* Au(111) on TiO2(110) (brookite structure): r2SCAN+rVV10 (remark: this method failed a lab check: a work of adhesion's change between two substrates) work of separation 0.570 J/m², work of adhesion (at most twice the metal's surface energy) 0.569 J/m², contact angle 122 degrees [measured: Au on TiO2: work of adhesion 0.54 J/m² ((110) face, solid metal particles, ultrahigh vacuum, GISAXS particle shape)]
* Fm-3m Al(100) on P42/mnm GeO2(100): r2SCAN+rVV10 (remark: this method failed a lab check: work of separation) work of separation 3.13 J/m²
* pyrite CoS2(100) on tetragonal Cu2CdSnS4(001): r2SCAN+rVV10 with HSE06 band edges (remark: this method failed a lab check: a barrier's change between two metals on one substrate) electron barrier 0.396 eV, hole barrier 0.674 eV
* Ia-3 Gd2O3(110) on I4mm BaSrTi2O6(100) [perovskite (110)]: r2SCAN+rVV10 work of separation 1.31 J/m², shortest distance across 2.23 Å, interface dipole -1.18 eV
* trigonal CaZn2As2(0001) covered by rhombohedral AlF3(01-12): r2SCAN+rVV10 with HSE06 band edges valence offset (film less substrate) -9.29 eV, conduction offset (film less substrate) 0.244 eV
* tetragonal Cu2ZnGeS4(001)/cubic Si(110), coincidence cell 3: r2SCAN+rVV10 work of separation 0.797 J/m², shortest distance across 2.33 Å, interface dipole -0.0657 eV
* Pd(111) on a ZnTiO3(10−14) (ilmenite structure) substrate: r2SCAN+rVV10 (remark: this method failed a lab check: a work of adhesion's change between two substrates) work of separation 1.30 J/m², work of adhesion (at most twice the metal's surface energy) 1.30 J/m², contact angle 108 degrees
* GdFeO3-type SrRuO3(100)/tetragonal SnO2(100): r2SCAN+rVV10 (remark: this method failed a lab check: work of separation) work of separation 2.16 J/m²
* Fm-3m Ag(111) on R-3m Ca2PI(0001): r2SCAN+rVV10 shortest distance across 3.05 Å, interface dipole 0.756 eV
* tetragonal Na2HgO2(001) covered by antifluorite Na2O(111): r2SCAN+rVV10 with HSE06 band edges valence offset (film less substrate) 0.188 eV, conduction offset (film less substrate) 0.989 eV
* hexagonal Ta2AlC(0001) on cubic BaO(100): r2SCAN+rVV10 with HSE06 band edges (remark: this method failed a lab check: a barrier's change between two metals on one substrate) electron barrier -0.0581 eV, hole barrier 3.28 eV
* Fm-3m LaMg3(100) on Fm-3m CdO(100): r2SCAN+rVV10 shortest distance across 1.98 Å